[TASK] an O vacancy near the interface of SiO2 on Si3N4, 0.4 Å into the amorphous Si3N4 from interface 2, at a site bonded to 2 Si (remark: one site in one model; one charge is only metastable; the glass itself may hold the carrier; the same calculation in HSE06 missed its lab check): E_t − E_v (+1/0), a-Si3N4 = -0.50 eV